Calculated properties

amorphous SiO2 sandwiched between Mo(110) electrodes with 1.8 additional O atoms/nm², Mo atom (bonded to 1 O at 2.38 Å, 1 B at 2.44 Å and 9 Mo at 2.61 to 3.19 Å; bonded to the added B; in the electrode's outer plane) at interstitial B (1.7 Å into the amorphous SiO2 from the electrode's outer plane) in a stack by r2SCAN (remark: one small model of the interface; the stack has a lower, rebuilt form; includes a wider rearrangement of the stack) → ground-state Bader charge of Mo 0.24 e
In-Ga-Zn oxide (amorphous, 1:4:1 metal atomic ratio), O atom (of a hydroxyl; neighbours Zn at 1.92 Å (which has 3 O), Zn at 2.06 Å (4 O), Ga at 2.22 Å (6 O); H at 0.968 Å; 0.97 Å from the defect) at an O vacancy holding two H (charge +2; as one H on metal and a hydroxyl; the missing O was bonded to 1 In, 1 Ga and 2 Zn; nearest metals Zn at 1.9 Å, Zn at 2.0 Å, Ga at 2.2 Å, In at 2.4 Å and Ga at 3.5 Å) by LAK ΔSCF on r2SCAN geometries (remark: a learned potential made the glass; the structure isn't a minimum in HSE06; without the cell's charged background, about 0.2 eV higher per unit of positive charge) → E_B(O 1s) − ⟨E_B(O 1s, defect-free film)⟩ 1.65 eV
fluorite CeO2, argon interstitial by r2SCAN (remark: this charge state isn't settled) → Q_Bader(Ar), q = -1 -0.01 e
4H-SiC (P63mc, #186), boron at the carbon position neighboring silicon on the carbon site, 4H polytype, charge 0, spin 1/2, on the quasi-cubic site of C and the quasi-cubic site of C, about C1 symmetry, nucleus: Si with 2 C at 1.85 Å, 1 B at 1.92 Å and 1 Si at 2.19 Å, 1.92 Å from the atom with the most spin by r2SCAN on HSE06 geometries (remark: the isotropic part lacks core polarization) → A_iso(²⁹Si) -18.6 MHz, ²⁹Si anisotropic HFCC A_aniso (A∥ = A_iso + 2A_aniso) -21.1 MHz
clean tantalum (110) surface, ordered monolayer of the amine C18H39N (R-NH2 → RNH2*, R = octadecyl), Γ = 5.21 molecules nm⁻², 2/cell by optB88-vdW on rev-vdW-DF2 geometries (remark: this kind of calculation missed its lab check; such changes were mostly too negative; noisy by about 0.05 eV) → work function difference (coated minus uncoated) -3.04 eV
monoclinic ZrO2 (P21/c), N on O's site next to Si on Zr's site, charge 0, spin 1/2, on the O site with 4 Zr at a mean 2.21 Å, about C1 symmetry, nucleus: N with 1 Si at 1.77 Å and 3 Zr at 2.42 to 2.86 Å, part of the defect and with the most spin by HSE06 (remark: this charge is never the stable one) → p contribution to the site's PAW-sphere spin magnetisation 0.506 electrons
O vacancy with 2 added F atoms near the amorphous HfO2/amorphous InGaZnO4 interface, 2.0 angstroms inside the InGaZnO4 (amorphous) from interface 2 by HSE06 (remark: one site in one model) → net spin moment of the cell at charge +1 1 μB, largest atomic Hirshfeld spin population, on O, charge state +1 0.75 μB
(-111)-oriented monoclinic HfO2 after surface hydroxylation (2.3 × 10¹⁴ terminal and 2.3 × 10¹⁴ bridging OH groups/cm²), surface Hf atom (bonded to 6 O, and to N of the adsorbate; 1.8 Å below the adsorbate-free surface's top heavy atom; one of 2 alike) beside the adsorbed product of the step O-H* + Sb(NMe2)3 → O-Sb(NMe2)2* + HNMe2, θ = 0.76 nm⁻² by PBEsol ΔSCF on r2SCAN+rVV10 geometries (remark: its lab check passed, but had no case like this; its calibration, in a metal, may not carry over; the product may have lower forms; less sure, as electrons probably drifted into a level that the hole pulls down; less sure for a transition metal in a compound) → binding energy E_b of the hafnium 4f7/2 level with respect to the vacuum level of the surface without adsorbates (calibrated to one measured line) 21.00 eV